Calculated properties

Rh₂HfY₂ (space group P4/mbm) | r²SCAN | maximum ρλ over the transport axes: 25.8 ×10⁻¹⁶ Ω m²
VFeCo (space group I4mm) | r²SCAN | maximum ρλ over the transport axes: 11.1 ×10⁻¹⁶ Ω m² | current spin polarization: -9 %
epsilon-Co₃N | r²SCAN | maximum ρλ over the transport axes: 72.1 ×10⁻¹⁶ Ω m²
RhSc₂Ge₂ (space group P4/mbm) | r²SCAN | maximum ρλ over the transport axes: 22.3 ×10⁻¹⁶ Ω m²
Mg4AgAu2 (space group R-3m) | r²SCAN | maximum ρλ over the transport axes: 20.2 ×10⁻¹⁶ Ω m²
Zn₄Cu₄Pt (space group I4/mmm) | r²SCAN | maximum ρλ over the transport axes: 8.70 ×10⁻¹⁶ Ω m²
In₄NiNd (space group Cmcm) | r²SCAN | maximum ρλ over the transport axes: 30.9 ×10⁻¹⁶ Ω m²
Pd₂CaB (space group P6₂22) | r²SCAN | maximum ρλ over the transport axes: 20.6 ×10⁻¹⁶ Ω m²
AgTeF₆ (space group P-31c) | r²SCAN | maximum ρλ over the transport axes: 50.3 ×10⁻¹⁶ Ω m²
SnPd₆Mo (space group P4/mmm) | r²SCAN | maximum ρλ over the transport axes: 18.6 ×10⁻¹⁶ Ω m² | current spin polarization: 41 %
Sr2Au4Al3Ge (space group P-4m2) | r²SCAN | maximum ρλ over the transport axes: 100 ×10⁻¹⁶ Ω m²
MnPtSi (space group Pnma) | r²SCAN | maximum ρλ over the transport axes: 28.3 ×10⁻¹⁶ Ω m² | current spin polarization: 49 %